Simulation summary

crystal	space group	system	theory	remark	magnetic moment [μB/atom]	observed
Ca4RuMnO8	P4/mmm	-	r²SCAN	-	0.3	-
Ti2TaVO8	Cmm2	-	r²SCAN	-	0.2	-
cobalt aluminide	R-3m	C2/m order	DFT-LDA	-	0.4	-
Na2CoSnO4	C2/m	+2% biaxial strain in the (001) plane, other dimensions held	r²SCAN	-	0.4	-
Bi2FeAlO6	R3	-1.5% uniaxial strain along [0001], other dimensions held	GGA-PBE	not the ground state	0.5	-
VMn5O8	C2/m	-	PBE+U	-	0.4	-
Ag2MnGe2O6	Fdd2	-	r²SCAN	-	0.5	-
hexagonal CsFeF3	P63/mmc	-	PBE+U	-	0.5	saturation moment per atom = 0.28 μB (6H)
sarcopside-type Ni3P2O8	-	-	GGA-PBEsol	-	0.5	-
CoNiF4	Cmmm	+1.2% biaxial strain in the (001) plane	mBJ	-	0.2	-
Fe2MnNiB4	Pm	-	r²SCAN	-	0.4	-
Co3Cu3Sn2	Pmm2	+2.4% uniaxial strain along [100], other dimensions held	GGA-PBE	-	0.4	-
Mn2PCl	Cm	-	r²SCAN	-	0.0	-
Mn2Ir4HgGe	R-3m	-	r²SCAN	-	1.0	-
InCrO3	Pna2_1	-	HSE03	-	0.6	-
VPtTe4	P2/m	+3% biaxial strain in the (100) plane	PBE+D3(BJ)	-	0.3	-